{"compound": "tungsten", "space_group": "Im-3m, cubic", "system": "ordered alloy formed by replacing 1 out of every 16 W atoms with Se, neutral W15Se cell of symmetry Pm-3m, in tension along [100], other stresses relaxed", "method": "DFT (r2SCAN)", "length of the most stretched W–W bond at 12.5% tensile strain [Å]": 3.607, "length of the most stretched W–W bond at 15% tensile strain [Å]": 3.691, "length of the most stretched W–W bond at 16.2% tensile strain [Å]": 3.732, "length of the most stretched W–W bond at 17.5% tensile strain [Å]": 3.772}